## Sc2In3Al3N8 in Cmm2, neutral Al vacancy (site 2 of 2), 32-atom cell
rSCAN results
calculated gap between the highest occupied and lowest unoccupied levels: 0.191 eV

## Ge₄SSe₃ in Pm, #6, Ge-site Al (site 4 of 4), 25% Al
LDA results
calculated gap between the highest occupied and lowest unoccupied levels: 0.000 eV

## Al5GaP2As3Sb in Cm, Zn substituting for Al (next to 1 As, 1 P and 2 Sb), 20% Zn
mBJ results
calculated gap between the highest occupied and lowest unoccupied levels: 0.000 eV

## HgS₄Zn₃ in P3m1, #156, S-site Br (site 4 of 4), under +0.75% of biaxial strain in the (0001) plane (on the ordered crystal's own axes), 25% Br
PBE results
calculated gap between the highest occupied and lowest unoccupied levels: 0.000 eV

## GeSb₂Se₄, nanosheet
vdW-DF-C09 results
calculated gap between the highest occupied and lowest unoccupied levels: 0.070 eV

## GeLi₂O₄Zn in Pc, #7, O-site N (site 3 of 4), 12.5% N
HSE06@PBE results
calculated gap between the highest occupied and lowest unoccupied levels: 2.182 eV
net μ_spin per cell: 1 μ_B
highest spin moment of any atom: 0.278 μ_B

## AuCl₄K in P2₁/c, #14
HSE06@PBE results
calculated gap between the highest occupied and lowest unoccupied levels: 2.819 eV

## C, nanosheet
r2SCAN+rVV10 results
calculated gap between the highest occupied and lowest unoccupied levels: 0.000 eV

## shandite Co₃InS₂Sn, neutral Co-on-In antisite defect, 28-atom cell
PBE results
calculated gap between the highest occupied and lowest unoccupied levels: 0.000 eV

## InN in F4̄3m, #216, neutral Cu interstitial, 32-atom cell
PBE+D3(BJ) results
calculated gap between the highest occupied and lowest unoccupied levels: 0.000 eV

## GaN₂Sc in R3̄m, #166, N-site Si, 25% Si
PBE results
calculated gap between the highest occupied and lowest unoccupied levels: 0.000 eV

## InN₄Sc₃ in Cmmm, #65, N-site Ge (next to 2 In and 4 Sc), 1 in 16
r2SCAN results
remark: doubtful: the moment doesn't fit the electron count, so bands are partly filled on this k-mesh
calculated gap between the highest occupied and lowest unoccupied levels: 0.000 eV

## Al₄As₂PSb in R3m, #160, neutral Al-on-Sb antisite defect, 32-atom cell
HSE06 results
calculated gap between the highest occupied and lowest unoccupied levels: 0.000 eV

## beta-Ge3N4 in P63/m, C substituting for N (site 1 of 2), 6.25% C
HSE06@PBE results
calculated gap between the highest occupied and lowest unoccupied levels: 2.043 eV
net μ_spin per cell: 1 μ_B
highest spin moment of any atom: 0.245 μ_B

## Ge₂SnTe₃ in Cm, #8, neutral vacant Te site (site 3 of 3), 24-atom cell
r2SCAN results
calculated gap between the highest occupied and lowest unoccupied levels: 0.184 eV

## N₂SnZn in R3m, #160, neutral vacant Zn site, 28-atom cell
LDA results
remark: doubtful: the moment doesn't fit the electron count, so bands are partly filled on this k-mesh
calculated gap between the highest occupied and lowest unoccupied levels: 0.000 eV

## Ge3Si2 in R-3m, neutral Ge vacancy (next to 4 Si), 30-atom cell
GFN1-xTB (tight binding) results
calculated gap between the highest occupied and lowest unoccupied levels: 0.000 eV

## AlCu₃In₂O₆ in C2/m, #12, neutral vacant Cu site (4-fold site), 36-atom cell
PBEsol results
calculated gap between the highest occupied and lowest unoccupied levels: 0.000 eV

## AsIn₂P in P1, #1
PBEsol results
calculated gap between the highest occupied and lowest unoccupied levels: 0.000 eV

## MgGeO3 in C2/m, neutral Ge-on-Mg antisite, 30-atom cell
B3LYP results
calculated gap between the highest occupied and lowest unoccupied levels: 2.620 eV

## N₈Si₃Sn₃ in P6̄, #174, neutral vacant N site (next to 2 Si), 28-atom cell
r2SCAN results
calculated gap between the highest occupied and lowest unoccupied levels: 0.000 eV

## Mo₂S₃Se₅W₂ in P3m1, #156, Mo-site Fe (next to 6 Se), 1 in 6
PBE+D3(BJ) results
remark: doubtful: the moment doesn't fit the electron count, so bands are partly filled on this k-mesh
calculated gap between the highest occupied and lowest unoccupied levels: 0.000 eV

## t-Te, substitutional I, under +1.2% of biaxial strain in the (0001) plane, 1 in 27
PBE+D3(BJ) results
calculated gap between the highest occupied and lowest unoccupied levels: 0.000 eV

## Br₃ClK₄ in Im3̄m, #229, Br-site O, 1 in 12
r2SCAN0 results
calculated gap between the highest occupied and lowest unoccupied levels: 4.959 eV
net μ_spin per cell: 1 μ_B
highest spin moment of any atom: 0.972 μ_B